Calculated properties

Formula  Space group  Method  B0 [GPa]
In2S3SeY2  #156  r²SCAN+rVV10  46
Ba2Bi6Pt  #164  r²SCAN+rVV10  48
AuPtRh2Sc4  #166  r²SCAN  139
As2InK2Li  #64  r²SCAN+rVV10  29
S2SmTl  #166  r²SCAN+rVV10  51
Ba2NiIrO6  Fm-3m  r²SCAN+U  143
B4Co2Ti  #71  r²SCAN  287
Bi2AlTe2BrCl4  C2/c  r²SCAN+rVV10  22
melilite-type Eu2MnO7Si2  -  r²SCAN+U  91
AlN2Zr3  #194  r²SCAN  177
BaBiCoO4  #2  r²SCAN+U  30
Ir2SnTi  #139  r²SCAN  237